First-principles data

## alpha-Al2O3 in R-3c, #167, (C_Al–V_O) defect complex, in the q = +1 charge state
r2SCAN meta-GGA results
remark: such values missed their lab check
initial-state O 1s binding-energy shift from the perfect crystal (one atom 3.1 Å from the defect's centre, the higher in value of 2 sorts there): 0.86 eV
initial-state O 1s binding-energy shift from the perfect crystal (one atom 3.2 Å from the defect's centre): 0.38 eV
initial-state O 1s binding-energy shift from the perfect crystal (one atom 3.3 Å from the defect's centre, the lower in value of 2 sorts there): -0.98 eV
initial-state O 1s binding-energy shift from the perfect crystal (one atom 3.3 Å from the defect's centre, the higher in value of 2 sorts there): 0.46 eV

## InGaZnO4 in P2/m, #10, (V_O–V_Zn) defect complex, 0 charge state, Ga and Zn arranged in ordered rows, O site with distances O–Ga 1.88–2.15 Å (×2) and O–Zn 1.97 Å (×2)
r2SCAN meta-GGA results
remark: such values missed their lab check
initial-state O 1s binding-energy shift from the perfect crystal (one atom 2.4 Å from the defect's centre, the lower in value of 2 sorts there): -0.82 eV
initial-state O 1s binding-energy shift from the perfect crystal (one atom 2.4 Å from the defect's centre, the higher in value of 2 sorts there): -0.30 eV
initial-state O 1s binding-energy shift from the perfect crystal (one atom 2.6 Å from the defect's centre): -0.89 eV
initial-state O 1s binding-energy shift from the perfect crystal (one atom 2.8 Å from the defect's centre): -0.97 eV
initial-state O 1s binding-energy shift from the perfect crystal (one atom 2.9 Å from the defect's centre): 1.01 eV
initial-state O 1s binding-energy shift from the perfect crystal (one atom 3.1 Å from the defect's centre, the lower in value of 2 sorts there): 0.47 eV

## α-quartz SiO2 in P3221, #154, (Hf_Si–H_i) defect complex, in the q = +1 charge state
r2SCAN meta-GGA results
remark: such values missed their lab check
initial-state O 1s binding-energy shift from the perfect crystal (one atom 3.4 Å from the defect's centre, the 3rd highest in value of 3 sorts there): 0.83 eV
initial-state O 1s binding-energy shift from the perfect crystal (one atom 3.4 Å from the defect's centre, the 2nd highest in value of 3 sorts there): 1.14 eV
initial-state O 1s binding-energy shift from the perfect crystal (one atom 3.4 Å from the defect's centre, the highest in value of 3 sorts there): 1.32 eV
initial-state O 1s binding-energy shift from the perfect crystal (one atom 3.6 Å from the defect's centre): 0.82 eV

## monoclinic HfO2 in P21/c, #14, (S_O–F_i) defect complex, O site (3 × Hf, 2.04–2.14 Å), q = -1
r2SCAN meta-GGA results
remark: such values missed their lab check
initial-state O 1s binding-energy shift from the perfect crystal (one atom 2.4 Å from the defect's centre): -0.39 eV
initial-state O 1s binding-energy shift from the perfect crystal (mean over 2 atoms 2.7 Å from the defect's centre): -0.10 eV
initial-state O 1s binding-energy shift from the perfect crystal (one atom 3.0 Å from the defect's centre): -0.49 eV
initial-state O 1s binding-energy shift from the perfect crystal (one atom 3.1 Å from the defect's centre): -0.42 eV
initial-state O 1s binding-energy shift from the perfect crystal (one atom 3.2 Å from the defect's centre, the lower in value of 2 sorts there): -0.39 eV
initial-state O 1s binding-energy shift from the perfect crystal (one atom 3.2 Å from the defect's centre, the higher in value of 2 sorts there): -0.33 eV